We ran OFR2 on a Ga_Zn center in ZnNiMg4 (space group Fmmm) (substitution level 1/4) (remark: doubtful: it includes the strain energy of another functional's geometry) and found that its substitution energy is -0.25 eV.
When a Ni_Pd center in orthorhombic PdSi (substitution level 1/16) is calculated with MACE-MPA-0 (machine-learned potential), the substitution energy is 0.27 eV.
When a La_Y center (8-fold site) in Y5Ge3 (space group P63/mcm) (substitution level 1/20) is calculated with optB88-vdW (remark: doubtful: it includes the strain energy of another functional's geometry), the substitution energy is 0.53 eV.
We ran r2SCAN meta-GGA on an In_Sn center in Sn3Zr5Si (space group P63/mcm) (substitution level 1/12) and found that its substitution energy is 0.69 eV.
When a Si_Ga center (site 6 of 8) in Ga4P3As (space group R3m) (substitution level 1/24) is calculated with HSE06 hybrid DFT, the substitution energy is 1.84 eV.
We ran DFT (PBEsol) on Se substituting for O (next to 1 Nb and 2 Ru) in RuNbO4 (space group P-421m) (1 in 16) and found that its substitution energy is 4.31 eV.
We ran HSE06 hybrid DFT on a Pt_Rh center in BiRhSe (space group P213) (substitution level 1/8) (remark: doubtful: it includes the strain energy of another functional's geometry) and found that its substitution energy is 0.61 eV.
When a Si_Al center in low-cristobalite AlPO4 (substitution level 1/4) is calculated with MACE-MPA-0+D3(BJ) (machine-learned potential), the substitution energy is 1.65 eV.
We ran DFT (PBEsol) on a Mo_W center in WCaO4 (space group C2/c) (substitution level 1/4) and found that its substitution energy is 0.47 eV.
We ran PET-OMat-S (machine-learned potential) on Ga substituting for Si in Mo4C3Si (space group Pmm2) (1 in 4) and found that its substitution energy is 1.38 eV.
We ran PET-OMat-S (machine-learned potential) on As substituting for Se (next to 2 Cd and 2 Zn) in Cd3Zn5S5Se3 (space group Cm) (1 in 6) and found that its substitution energy is 1.69 eV.
We ran BEEF-vdW on a N_C center (next to 3 Si and 1 Ti) in Ti2NbSi2C5 (space group P3m1) (substitution level 1/15) (remark: doubtful: it includes the strain energy of another functional's geometry) and found that its substitution energy is -1.00 eV.
When S substituting for P (site 1 of 2) in LaYIr2P2O2 (space group P4mm) (1 in 8) is calculated with vdW-DF-cx (remark: doubtful: it includes the strain energy of another functional's geometry), the substitution energy is 0.68 eV.
When a Mo_Mn center in MnSc2Ge2 (space group P4/mbm) (substitution level 1/6) is calculated with r2SCAN+rVV10 (remark: not the ground state), the substitution energy is 0.48 eV.
We ran SevenNet-0 (machine-learned potential) on a P_O center (site 2 of 2) in YK3B2O6 (space group Pnnm) (substitution level 1/24) and found that its substitution energy is 5.64 eV.
When Hg substituting for Au in Ti3Ni2Au3 (space group P-62m) (1 in 9) is calculated with r2SCAN meta-GGA, the substitution energy is 0.73 eV.